DFT results

* Gd3Sb5O12 in I-43m: DFT-r2SCAN bulk modulus B0 68 GPa
* Y8Si11 in P-6m2, (11-20) surface: DFT-r2SCAN surface energy γ 0.66 J m⁻²
* wurtzite-stannite Cu2CdGeS4 in Pmn21, element: Cu: r²SCAN, initial state alone mean Cu 2p3/2 core-electron binding energy (CEBE) neglecting final-state effects 931.33 eV, span of 2p3/2 core-level energies over all copper sites without final-state effects 0.00 eV
* monocalcium aluminate (CaAl2O4) in P21/m, No. 11: TASK calculated direct–fundamental bandgap difference (TASK) 0.25 eV
* Sc2Ge3 in Immm, No. 71: DFT-r2SCAN E_f -0.66 eV/atom
* Zn7Mg40BaN32 in Imm2, No. 44: r²SCANh magnetic moment per atom 0.00 Bohr magnetons per atom
* ScTi4N5 in I4/m: DFT-r2SCAN cell volume per atom 9.8 Å³/atom
* PtPbTe in P213, No. 198: HSE06 with spin-orbit coupling calculated bandgap 0.00 eV
* W4NbSi10 in I4/mmm, No. 139: DFT-PBEsol volumetric mass density 9.06 g/cm3, formation energy with respect to competing phases 16 meV/atom, N(EF) 0.16 per eV per atom
* Hf4PdC3 in R-3m, (01-18) surface: DFT-r2SCAN surface energy γ 1.74 J m⁻²
* SnHfCu2 in P63/mmc, No. 194: DFT-r2SCAN magnetic moment per atom 0.00 Bohr magnetons per atom
* ordered Mg0.75Cd0.25O in Pmn21, No. 31: DFT-r2SCAN E_f -2.46 eV/atom